Calculated properties

compound & symmetry & system & method & strain energy [meV atom⁻¹] & average in-plane stress (σxx + σyy)/2 (tensile > 0) [GPa] \\
\hline
As1 Ga2 In3 P4 & Imm2, #44 & under biaxial strain of -0.5% in the (001) plane & r2SCAN & 0.405 & -0.545 \\